First-principles data

| crystal | symmetry | case | functional | remark | surface energy [J/m2] | lab value |
|---|---|---|---|---|---|---|
| cubic AgLi2Ge | #225 | (110) surface, 4.4-Å-thick slab | PET-OMat-S (machine-learned potential) | - | 0.51 | - |
| orthorhombic ZrHf2C3 | #71 | (001) surface, 14.6-Å-thick slab | r2SCAN | doubtful: it includes the strain energy of another functional's geometry | 3.92 | - |
| rhombohedral PtTe | #166 | (11-20) surface, 7.9-Å-thick slab | vdW-DF-C09 | doubtful: it includes the strain energy of another functional's geometry | 1.12 | - |
| rhombohedral AlZnScO4 | #160 | (11-20) surface, 8.0-Å-thick slab | PBE | doubtful: it includes the strain energy of another functional's geometry | 1.26 | - |
| orthorhombic FeMo2 | #69 | (001) surface, 12.9-Å-thick slab | PET-OMat-S (machine-learned potential) | - | 2.88 | - |
| rhombohedral ordered Ga0.5Al0.5P | #160 | (11-20) surface, 3.9-Å-thick slab | PBE | - | 0.64 | - |
| tetragonal Al3CoPtIr | #99 | (110) surface, 6.1-Å-thick slab | PBE | doubtful: it includes the strain energy of another functional's geometry | 1.90 | - |
| trigonal Zn3SSe2 | #156 | (11-20) surface, 4.0-Å-thick slab | PET-MAD-S 1.6 (machine-learned potential) | - | 0.38 | - |
| monoclinic AgLi2Br3 | #12 | (010) surface, 18.0-Å-thick slab | PBE | - | 0.20 | - |
| orthorhombic Cu4Pt | #71 | (001) surface, 6.6-Å-thick slab | LDA | doubtful: it includes the strain energy of another functional's geometry | 2.56 | - |
| orthorhombic MoW2Si6 | #21 | (001) surface, 19.9-Å-thick slab | PBEsol | doubtful: it includes the strain energy of another functional's geometry | 2.26 | - |
| monoclinic lead(II) sulfite | #11 | (010) surface, 10.6-Å-thick slab | PET-OMat-S (machine-learned potential) | - | 0.30 | - |
| L12 SnMg3 | - | (111) surface, 10.3-Å-thick slab | WC | doubtful: it includes the strain energy of another functional's geometry | 0.60 | - |
| Cu3Au-type ZnPt3 | - | (111) surface, 4.5-Å-thick slab | PBE | doubtful: it includes the strain energy of another functional's geometry | 1.41 | - |
| face-centered cubic platinum | - | (111) surface, 6.9-Å-thick slab | MACE-MPA-0 (machine-learned potential) | - | 1.56 | Pt (Fm-3m): mean surface energy = 2.28 J/m² (solid at melting point) |
| rock-salt vanadium monocarbide | - | (001) surface, 4.1-Å-thick slab | PET-OMat-S (machine-learned potential) | - | 1.28 | VC (Fm-3m): mean surface energy = 1.35 J/m² |
| orthorhombic MoWTa | #42 | (010) surface, 6.9-Å-thick slab | PBE | - | 2.92 | - |
| corundum-type indium sesquioxide | #167 | (0001) surface, 9.7-Å-thick slab | PBEsol+D3(BJ) | doubtful: it includes the strain energy of another functional's geometry | 1.52 | - |
| Cd2SnO4 | Pbam | (010) surface, 5.0 Å film | PBEsol | - | 0.94 | - |
| rhombohedral ordered Cd0.5Mg0.5S0.5Se0.5 | #160 | (11-20) surface, 8.3-Å-thick slab | r2SCAN | doubtful: it includes the strain energy of another functional's geometry | 0.46 | - |
| orthorhombic Sn2CuAu | #44 | (010) surface, 15.7-Å-thick slab | LDA | doubtful: it includes the strain energy of another functional's geometry | 1.33 | - |
| α-tungsten diphosphide | - | (100) surface, 14.9-Å-thick slab | PBE | - | 1.51 | - |
| trigonal ordered In0.5Ga0.5Sb | #156 | (11-20) surface, 6.8-Å-thick slab | PBEsol+D3 | - | 0.59 | - |
| Ni3Sn-type Rh3Mo | - | (0001) surface, 6.6-Å-thick slab | PET-OMAD-S (machine-learned potential) | - | 2.44 | - |
| delta-tungsten mononitride | #187 | (11-20) surface, 7.2-Å-thick slab | PET-OMAD-S (machine-learned potential) | - | 1.93 | - |
| Nb | Im-3m | (110) surface, 18.5 Å film | WC | doubtful: it includes the strain energy of another functional's geometry | 2.26 | Nb (Im-3m): mean surface energy = 2.1 J/m² (high temperature, printed temperature unit doubtful) |
| monoclinic indium monotelluride | #12 | (110) surface, 8.3-Å-thick slab | PBE | doubtful: it includes the strain energy of another functional's geometry | 0.07 | - |
| orthorhombic Cu2Ni | #71 | (110) surface, 10.2-Å-thick slab | PET-OMat-S (machine-learned potential) | - | 1.63 | - |
| In2Ga3P2As3 | Imm2 | (010) surface, 8.1 Å film | LDA | doubtful: it includes the strain energy of another functional's geometry | 0.78 | - |
| tetragonal Ta3Ga2 | #127 | (100) surface, 3.4-Å-thick slab | RPBE | doubtful: it includes the strain energy of another functional's geometry | 2.26 | - |
| hexagonal manganese diboride | #191 | (11-20) surface, 4.5-Å-thick slab | PBE | not the ground state | 2.45 | - |
| Sb4S3Te3 | C2/m | (010) surface, 6.1 Å film | revPBE | doubtful: it includes the strain energy of another functional's geometry | 0.36 | - |